Simulation summary

formula  space group  case  method  remark  A<sub>iso</sub>(⁷⁵As) [MHz]  ⁷⁵As anisotropic hyperfine constant b (A∥ = a + 2b) [MHz]
zinc-blende GaAs  F-43m  Si on Ga's site next to a vacancy of Ga, charge 0, spin 1, about C1 symmetry, nucleus: As with 3 Ga at 2.45 to 2.46 Å, with the most spin  r²SCAN on HSE06 geometries  the ground state is unsure; the isotropic part lacks core polarization; in a test radical the isotropic part was over 25% off the all-electron value  134  80.9